r2SCAN+rVV10 run on initially clean GaN(10-10) with 2.0 nm⁻² of N replaced, each by 3 Br, A = 0.99 nm² per surface cell (remark: from a provisional projection) finished: average ICOHP of the Br-Ga bonds for added Br coordinated to 2 Ga = -4.08 eV, average Br–Ga ICOBI of added Br atoms coordinated to 2 Ga = 0.58